At the r2SCAN meta-GGA level, TlHgInBr6 (P312) shows a ΔHf of -0.96 eV per atom.
At the r2SCAN meta-GGA level, a (110)-oriented surface of NiCuZnAl (F-43m) (t_film = 8.2 Å) shows a surface energy γ of 1.53 J m-2.
According to HSE06 hybrid DFT, a (10-11)-oriented surface of zeta-V4C3 (t_film = 5.0 Å) has a near-Fermi-level density of states (DOS, window half-width ≈ 0.2 eV) of 0.372 states/eV per atom.
At the rVV10 level, S substituting for Cl in BaBi4O6Cl2 (I4/mmm) (1 in 4) shows a near-Fermi-level density of states (DOS, window half-width ≈ 0.4 eV) of 0.347 states/eV per atom.
At the MS-B86bl level, a neutral tin-on-platinum antisite defect (SnPt) (8-fold site) in Pt2Ni3Sn4 (P3m1) (36 atoms per supercell) shows a near-Fermi-level density of states (DOS, window half-width ≈ 0.4 eV) of 0.447 states/eV per atom.
At the rVV10 level, a two-dimensional crystal of SbSeCl (P3m1) (1 ML) shows a cleaving energy of 0.34 J m-2.
According to DFT (PBEsol), a neutral missing palladium atom (VPd) in ScPdNi2 (P4/mmm) (32 atoms per supercell) has a near-Fermi-level density of states (DOS, window half-width ≈ 0.4 eV) of 0.985 states/eV per atom, a spin polarization ratio near the Fermi energy of -14.82 % and a largest atomic spin magnetic moment of 0.176 Bohr magnetons.
According to r2SCAN meta-GGA, a cesium-on-rubidium substitution (CsRb) (site 1 of 3) in ordered Rb1.5K0.5AuSb (Pm) (1 out of 12) has a lattice parameter a of 6.502 Å, a lattice parameter b of 6.881 Å, a length of lattice vector c of 7.029 Å, an average nearest-neighbor distance at the 15-coordinate dopant site of 4.049 Å and a per-atom volume change ΔV/V0 of 0.759 %.
According to r2SCAN meta-GGA, Ni3Cu (C2/m) has a near-Fermi-level density of states (DOS, window half-width ≈ 0.4 eV) of 0.972 states/eV per atom, a spin polarization ratio near the Fermi energy of -68.15 % and a largest atomic spin magnetic moment of 0.667 Bohr magnetons.
According to DFT (PBEsol), a potassium-on-barium substitution (KBa) in BaPd5 (P6/mmm) (1 out of 6) (remark: doubtful: two programs disagree under PBEsol) has a substitutional energy of 2.53 eV.
According to r2SCAN meta-GGA, a tungsten-on-zinc substitution (WZn) (site 3 of 8) in ZnS (P3m1) (1 out of 24) has a lattice parameter a of 3.813 Å, a length of lattice vector c of 24.96 Å, an average nearest-neighbor distance at the 4-coordinate dopant site of 2.332 Å and a per-atom volume change ΔV/V0 of 0.342 %.
At the DFT (PBEsol) level, a (11-20) thin film of Ba2PdGe (slab thickness of about 9 Å, indexed in the ordered cell, Pd atoms nearest the surface replaced with Pt) shows a near-Fermi-level density of states (DOS, window half-width ≈ 0.2 eV) of 0.960 states/eV per atom.
According to HSEsol, RbLiRuF6 (P312) has a largest atomic spin magnetic moment of 1.673 Bohr magnetons.
According to HSE06 hybrid DFT, a (100)-oriented surface of Zr2AuC (Cmcm) (t_film = 8.1 Å) has a computed bandgap energy of 0.00 eV.
According to r2SCAN+rVV10, a nitrogen-on-oxygen substitution (NO) (site 6 of 12) in gamma-CuMoO4 (P-1) (1 out of 24) (remark: doubtful: it includes the strain energy of another functional's geometry) has a substitutional energy of 4.21 eV.
At the DFT (PBEsol) level, a neutral phosphorus-on-zinc antisite defect (PZn) (site 1 of 2) in ordered ZnSi0.5Ge0.5P2 (I-4) (vs. pure elements, 40 atoms/cell) shows a defect formation enthalpy ΔHf of 3.18 eV.
At the TM level, ScInAlN3 (C2/c) (remark: doubtful: it includes the strain energy of another functional's geometry) shows a ΔHf of -0.95 eV per atom.
At the OFR2 level, a neutral indium-on-gold antisite defect (InAu) in AuInSb (F-43m) (vs. pure elements, 48 atoms/cell) (remark: doubtful: it includes the strain energy of another functional's geometry) shows a defect formation enthalpy ΔHf of 0.53 eV.
At the r2SCAN+SOC level, Hg substituting for In (site 1 of 2) in Ti2In5 (P4/mbm) (1 in 20) (remark: doubtful: it includes the strain energy of another functional's geometry) shows a substitutional energy of 0.18 eV.
According to SevenNet-0 (machine-learned potential), a neutral Ag-on-Ca antisite in Ca2AgGa3Al4 (P-4m2) (30-atom cell, from the pure elements) has a defect formation enthalpy ΔHf of 2.14 eV.
According to PBEsol+DMFT, a neutral missing nickel atom (VNi) (site 1 of 5) in LaScNi10 (Pmmm) (24 atoms per supercell) has a largest screened d-shell local moment in the paramagnetic phase of 0.228 Bohr magnetons and a max. d-shell μ_inst of 1.029 Bohr magnetons.
According to DFT (PBEsol), a gold-on-copper substitution (AuCu) in ScCoCuSn (F-43m) (1 out of 8) has a substitutional energy of -0.04 eV.
According to r2SCAN meta-GGA, a zirconium-on-titanium substitution (ZrTi) (14-fold site) in Ti4GeN2 (Cmcm) (1 out of 24) has a lattice parameter a of 3.195 Å, a lattice parameter b of 10.21 Å, a length of lattice vector c of 10.69 Å, an average nearest-neighbor distance at the 2-coordinate dopant site of 2.185 Å and a per-atom volume change ΔV/V0 of 1.205 %.
At the DFT (PBEsol) level, a (001)-oriented surface of Na3HoCl6 (P21/c) (t_film = 20.1 Å) shows a mean NN distance of 2.643 Å, a separation of the film's two opposite outermost atomic planes of 20.08 Å and a min. internuclear distance of 2.553 Å.